Pt7Ru8ReVSc15 (space group R3m) by PBEsol → magnetic moment per atom 0.0 μB per atom
Ta4Ag3O12 (space group Im-3) by r2SCAN (remark: the magnetic order is undecided) → magnetic moment per atom 0.1 μB per atom
Al2BaC2 (space group P-3m1) by r2SCAN → magnetic moment per atom 0.0 μB per atom
Al17CuBa7Se32 (space group P1) by r2SCANh → magnetic moment per atom 0.0 μB per atom
Cu2BaO4 (space group Pnma) by r2SCAN → magnetic moment per atom 0.0 μB per atom
Hf2Al5Sc14N12 (space group Pmma) by r2SCAN → magnetic moment per atom 0.0 μB per atom
InNaSe2 (space group R-3m) by r2SCAN → magnetic moment per atom 0.0 μB per atom
U5Ge3 (space group I4/mcm) by r2SCAN → magnetic moment per atom 2.2 μB per atom
NaSiTe2 (space group P2_1) by r2SCAN+rVV10 → magnetic moment per atom 0.0 μB per atom
Tl3AgI4 (space group Pmmn) by r2SCAN+rVV10 → magnetic moment per atom 0.0 μB per atom
Fe2Si4O11 (space group P-1) by r2SCAN+U+rVV10 → magnetic moment per atom 0.0 μB per atom
Bi10Ge4O23 (space group P1) by r2SCAN → magnetic moment per atom 0.0 μB per atom
Sc4HfN3 (space group P63/mmc) by r2SCAN → magnetic moment per atom 0.0 μB per atom
chalcopyrite InAlAs2 (space group I-42d) by HSE06 → magnetic moment per atom 0.0 μB per atom
MgCa3O (space group Pm-3m) by r2SCAN → magnetic moment per atom 0.0 μB per atom
HfSi2N4 (space group Pnma) by r2SCAN → magnetic moment per atom 0.0 μB per atom